DFT results

crystal; symmetry; system; theory; remark; distance between Ba and its nearest neighbor N in the -1 charge state [Å]; off-centre displacement of the Ba atom at charge -1 [Å]
wurtzite AlN; P63mc; Ba on Al's site; DD-RSH-CAM; -; 2.39; 0.13
h-BN; P63/mmc; Ba on B's site; DD-RSH-CAM; this charge state isn't settled; 2.37; 1.15